*CH₂CF₂ → *CHCF₂ + *H over Rh(100) | harmonic transition-state theory on RPBE//rev-vdW-DF2 | log10 of the forward rate constant in s⁻¹ (200 °C) 7.1 | log10 of the forward rate constant in s⁻¹ (300 °C) 8.1 | log10 of the forward rate constant in s⁻¹ (400 °C) 8.8 | log10 of the backward rate constant in s⁻¹ (300 °C, per site at unit coverages) 8.4 | log10 of the reaction probability per collision from the gas (300 °C) -4.2
monoclinic ZrO₂, Ta substituting for Zr neighboring Si substituting for Zr (Ta_Zr–Si_Zr), charge +1, C1 symmetry, local vibrational mode: the highest of 2, mainly a stretch of O-Si | RPBE at r2SCAN's lattice (remark: its lab check passed, but had no case like this) | harmonic wavenumber 918 cm-1
amorphous In-Ga oxide (In:Ga = 2:1), O atom (bonded to 2 In and 1 Ga at 1.92 to 2.18 Å), defect-free, quenched sample 4 | r2SCAN (remark: such values missed their lab check; a learned potential made the glass) | quadrupole coupling C_Q of ¹⁷O 4.81 MHz | field-gradient asymmetry η 0.53
bare Ru(0001) surface, band of the bend of SiH bonded to three Ru (2 modes per cell) at the reacting site after the step SiH3* → SiH2* + H* (earlier: SiH4 dissociates at its bond to H), 1.0 nm² cell | r2SCAN+rVV10 (remark: not checked against measurements; other bonds also changed, which the equation doesn't show; the product may have lower forms) | infrared intensity (per cell, field normal to the surface) 0.0 km/mol
the reaction CH3C(CH2)NCHCHN* → CH2C(CH2)NCHCHN* + H* on Al-terminated NiAl(100) | optB88-vdW//rev-vdW-DF2 (remark: not checked against measurements) | reaction energy (each species adsorbed separately) -0.46 eV
bare RuAl(110), Ru atom (bonded to 6 C, and to 2 Ru and 2 Al of the surface) of intact adsorbed RuCp2, coverage 1.00 per nm² | RPBE ΔSCF on r2SCAN+rVV10 geometries (remark: not checked against measurements; partly dissociated, with a bond stretched by over 18%; at best metastable, as a reacted form is lower; less sure for a transition metal in a compound) | core-level Ru 3d5/2 binding-energy shift (relative to Ru bonded to 10 C in gaseous RuCp2, after adding the adsorbate-free surface's work function) -1.41 eV
clean NiSi(010) (Pnma setting, b the shortest axis), N atom (in C8H24N4Ta; bonded to 2 C and Ta, and to Ni of the surface) of reacted Ta(NMe2)5 (split into C8H24N4Ta (on Ni and Si) and C2H6N (on Ni and Si)), coverage 0.44 per nm² | r2SCAN on r2SCAN+rVV10 geometries (remark: the thin slab distorts; the surface is metastable, as it has a lower form; other products may be lower) | Bader charge of N (ground state) -1.22 e | Bader charge of N (with the core hole, counting its charge) -1.18 e | adsorbate's gain of Bader electrons with the core hole (which overstates the charge transfer) 0.70
Au (space group Fm-3m), S on Au's site | RPBE (remark: the same calculation in PBEsol missed its lab check) | lowest principal value of the elastic dipole (positive if it expands the crystal) 2.4 eV | middle principal value of the elastic dipole (positive if it expands the crystal) 2.5 eV | highest principal value of the elastic dipole (positive if it expands the crystal) 2.5 eV